DFT results

r²SCAN ΔSCF on r²SCAN+rVV10 geometries predicts that a surface Ta atom (bonded to 5 N, and to Cl of the adsorbate; 0.6 Å below the adsorbate-free surface's top heavy atom; one of 4 alike) beside reacted SiCl4 (split into Si (on N) and 4 × Cl (on Ta)) on distorted, bare (100) slab of cubic TaN (coverage 0.65 per nm²) (remark: its lab check passed, but had no case like this; the thin slab distorts; the surface is metastable, as it has a lower form; the slab is probably too thin, so it may be 0.4 eV off; other products may be lower) has a core-level Ta 4f7/2 binding-energy shift (relative to the substrate's own line) of -0.05 eV, an initial-state part of the Ta 4f7/2 shift (relative to the substrate's own line) of -0.18 eV and a final-state (screening) part of the Ta 4f7/2 shift (relative to the substrate's own line) of 0.13 eV. PBEsol ΔSCF on r²SCAN+rVV10 geometries predicts that a Ta atom (bonded to 5 Cl, and to O of the surface) of intact adsorbed TaCl5 on CH$_3$-functionalized a-SiO$_2$ with 4.1 Si-CH$_3$ sites per nm² (coverage 0.69 per nm²) (remark: not checked against measurements; one small patch, and a learned potential made the glass; less sure for a transition metal in a compound) has a core-level Ta 4f7/2 binding-energy shift (relative to Ta bonded to 5 Cl in gaseous TaCl5) of -1.47 eV. PBEsol ΔSCF on r²SCAN+rVV10 geometries predicts that a Ta atom (bonded to 5 Cl, and to 3 O of the surface) of intact adsorbed TaCl5 on pristine α-Al$_2$O$_3$(0001) (coverage 0.73 per nm²) (remark: not checked against measurements; less sure, as electrons probably drifted into a level that the hole pulls down; less sure for a transition metal in a compound) has a core-level Ta 4f7/2 binding-energy shift (relative to Ta bonded to 5 Cl in gaseous TaCl5) of -1.47 eV.